Calculated properties

Within r2SCAN, PtAgBi (space group F-43m) is found to have a permittivity at 633 nm (ε1) of -3.3 and a permittivity at 633 nm (ε2) of 9.4.

MgSc6Te8 (space group Fm-3m) was studied in r2SCAN+rVV10, where its volume equals 27 Å³/atom.

CaGa2As2 (space group P63/mmc) was studied in r2SCAN, where its distance to the next valence band equals 1.16 eV.

Within r2SCAN+rVV10, Ca3BiP (space group C2/m) is found to have a distance to the next valence band of 0.43 eV.

Within r2SCAN, natrolite (Na2Al2Si3O10·2H2O) is found to have an elastic constant (C44) of 28.5 GPa, an elastic constant (C55) of 27.7 GPa and an elastic constant (C66) of 53.1 GPa.

Cs3Hg2Cl7 (space group I4/mmm) was studied in HSE06, where its theoretical band gap equals 1.6 eV.

MoRuP2 (space group P63/mmc) was studied in r2SCAN, where its nearest neighbours (Ru–P) equals 2.40 Å and its nearest neighbours (Mo–P) equals 2.46 Å.

LaAuAs (space group P3m1) was studied in r2SCAN, where its resistivity times mean free path along worst axis equals 22.3 ×10⁻¹⁶ Ω m².

Within r2SCAN, Hf6RuGa2 (space group P-62m) is found to have a mean Bader charge (Hf) of 0.93 e, a mean Bader charge (Ru) of -2.37 e and a mean Bader charge (Ga) of -1.60 e.

TlAg2PO4 (space group I222) was studied in r2SCAN, where its electron effective mass equals 0.59 m_e.

Within r2SCAN, CaMg2In (space group F-43m) is found to have a colour CIELAB (L*) of 87, a colour CIELAB (a*) of -4, a colour CIELAB (b*) of -1 and a colour CIELAB (C*) of 4.

LaZrNbN3 (space group P21/m) was studied in r2SCAN, where its elastic constant (C46) equals -8.0 GPa.

Within r2SCAN, BaY2Mo4O16 (space group C2/c) is found to have a mean Bader basin volume (Ba) of 24.7 Å³, a mean Bader basin volume (Y) of 12.1 Å³, a mean Bader basin volume (Mo) of 9.7 Å³ and a mean Bader basin volume (O) of 14.4 Å³.

Within r2SCAN, Ca2LaPd9 (space group R-3m) is found to have a quadrupole coupling size (La) of 57.2 MHz and a highest NQR line (La) of 12.3 MHz.

Within r2SCAN, Y5AuSe4 (space group I4/m) is found to have a colour CIELAB (L*) of 70, a colour CIELAB (a*) of -2, a colour CIELAB (b*) of 15 and a colour CIELAB (C*) of 15.

Fe3Al5O12 (space group C2/m) was studied in r2SCAN+U, where its nearest neighbours (Fe–O) equals 1.82 Å and its nearest neighbours (Al–O) equals 1.83 Å.

Within r2SCAN+U, Cr5O2(PO4)2 (space group P-1) is found to have a mean Bader charge (Cr) of 1.46 e, a mean Bader charge (P) of 3.87 e and a mean Bader charge (O) of -1.51 e.

Within r2SCAN, Zr3In7 (space group C2/m) is found to have a resistivity times mean free path along worst axis of 24.7 ×10⁻¹⁶ Ω m².

Within r2SCAN+rVV10, the 121Sb Mössbauer parameters of Rb2USb2S6 (space group C2/m) is found to have an isomer shift against InSb (Sb) of -8.72 mm/s, a quadrupole coupling (Sb) of 1.24 mm/s, a field gradient Vzz (Sb) of -2.84 ×10²¹ V/m² and a field gradient's asymmetry (Sb) of 0.46.

CdPaCl6 (space group R-3) was studied in r2SCAN+rVV10, where its volume equals 27 Å³/atom.

KLaSe2 (space group R-3m) was studied in r2SCAN+rVV10, where its nearest neighbours (La–Se) equals 3.02 Å and its nearest neighbours (K–Se) equals 3.33 Å.

RbCoC4O4 (space group C2/c) was studied in r2SCAN, where its formation energy equals -0.9 eV/atom.

Within r2SCAN, LaEuGe2O7 (space group C2) is found to have an other spins edge below the valence band top of 0.58 eV and an other spins edge above the conduction band bottom of 3.39 eV.

PuB6 (space group Pm-3m) was studied in r2SCAN, where its colour CIELAB (L*) equals 63, its colour CIELAB (a*) equals 4, its colour CIELAB (b*) equals 3 and its colour CIELAB (C*) equals 5.